Computed values

At the r2SCAN level, Na2TiSb2S6 (C2/m) shows a formation energy from the elements of -0.96 eV per atom.
At the r2SCAN level, orthorhombic Ga$_{3}$Cu$_{2}$Y$_{3}$ (Cmcm) shows a formation energy from the elements of -0.61 eV per atom.